DFT results

GGA-PBE run on TiCoAl2 (Fm-3m, no. 225), under 4.5 GPa pressure finished: density of electronic states g(E) within roughly 0.2 eV on either side of the Fermi level = 1.945 states/eV per atom, mean Fermi speed = 1.104 10⁵ m/s, DOS spin polarization near E_F = 78.20 %